When NbMoGa10 [R-3] is calculated with PW91, the density of states within about 0.4 eV of the Fermi energy is 0.247 states/eV per atom.
When monoclinic CoSb2 [P21/c] (+3% biaxial strain in the (001) plane) is calculated with r²SCAN, the density of states within about 0.4 eV of the Fermi energy is 0.227 states/eV per atom.
We ran PBEsol on HfNb5N6 [P-6m2] (+2.4% uniaxial strain along [11-20]) and found that its density of states within about 0.4 eV of the Fermi energy is 0.255 states/eV per atom, its E(ε) − E(0) is 9.090 meV/atom and its applied uniaxial stress (σ > 0 for tension) is 11.79 GPa.
When AuAg9InSn [P4mm] (+2% uniaxial strain along [001]) is calculated with r²SCAN, the density of states within about 0.4 eV of the Fermi energy is 0.284 states/eV per atom, the E(ε) − E(0) is 1.301 meV/atom and the applied uniaxial stress (σ > 0 for tension) is 0.766 GPa.
We ran PBEsol on Ti2V2AlN3 [P6_3mc] (at 12 GPa) and found that its density of states within about 0.4 eV of the Fermi energy is 0.540 states/eV per atom.
We ran PBEsol on CoAg3Cu2Sn6 [P-3m1] (+1% uniaxial strain along [11-20]) and found that its density of states within about 0.4 eV of the Fermi energy is 0.458 states/eV per atom, its E(ε) − E(0) is 0.264 meV/atom and its applied uniaxial stress (σ > 0 for tension) is 0.489 GPa.
We ran PBEsol on HfNiSi4 [P2/c] (on the lattice of TiNiSi4) and found that its density of states within about 0.4 eV of the Fermi energy is 0.339 states/eV per atom.
When TaNbMo2Co8 [P3m1] is calculated with PBE, the density of states within about 0.4 eV of the Fermi energy is 1.456 states/eV per atom, the spin polarisation of the electronic states near the Fermi level is -7.26 % and the largest atomic spin magnetic moment is 0.624 μ_B.
When Ni9Pt2Mn [P4/mmm] is calculated with LDA, the density of states within about 0.4 eV of the Fermi energy is 1.437 states/eV per atom, the spin polarisation of the electronic states near the Fermi level is -37.26 % and the largest atomic spin magnetic moment is 3.267 μ_B.
We ran PBE+D3(BJ) on Hf3ReS8 [P-6m2] (remark: doubtful) and found that its density of states within about 0.4 eV of the Fermi energy is 0.286 states/eV per atom.
We ran revTPSS on Chevrel phase Mo6CaS8 (+0.8% uniaxial strain along [0001]) (remark: doubtful) and found that its density of states within about 0.4 eV of the Fermi energy is 0.448 states/eV per atom.
We ran PBE on TiNbVN3 [P-6m2] (P-6m2 order with 0% unlike pairs) and found that its density of states within about 0.4 eV of the Fermi energy is 0.451 states/eV per atom and its configurational energy (P3m1 ordering taken as zero) is 7.737 meV/atom.
We ran PBE on ordered CoGe1.75Si0.25 [C2] (-1.5% uniaxial strain along [100]) and found that its density of states within about 0.4 eV of the Fermi energy is 0.425 states/eV per atom, its E(ε) − E(0) is 2.054 meV/atom and its applied uniaxial stress (σ > 0 for tension) is -2.647 GPa.
We ran PBEsol on Ti2TaNbCo8 [R3m] (+4.5% uniaxial strain along [11-20], other dimensions held) and found that its density of states within about 0.4 eV of the Fermi energy is 1.494 states/eV per atom and its applied uniaxial stress (σ > 0 for tension) is 16.39 GPa.
When Nb5WC3B3 [P3m1] (at 7.5 GPa) is calculated with r²SCAN, the density of states within about 0.4 eV of the Fermi energy is 0.407 states/eV per atom.
We ran PBE on HfTaSi4 [Pmma] (on the lattice of TiTaSi4) and found that its density of states within about 0.4 eV of the Fermi energy is 0.350 states/eV per atom.